Calculated properties

Calculations on an O atom (neighbours Ga at 1.89 Å (which has 5 O), Zn at 1.94 Å (4 O), Zn at 1.95 Å (4 O); 2.92 Å from the defect) at interstitial H (charge -1; as H on metal; nearest metals Zn at 1.6 Å, Zn at 1.7 Å, In at 2.3 Å, Ga at 3.3 Å and Zn at 3.5 Å) in low-density amorphous InGaZnO4 (5.53 g/cm³) with r2SCAN meta-GGA (remark: such values missed their lab check; a learned potential made the glass; usually not the lowest form at this charge; the sign means little, as η is near 1) yield a C_Q (e²qQ/h) of ¹⁷O of -4.88 MHz and an electric field gradient asymmetry parameter of 0.92.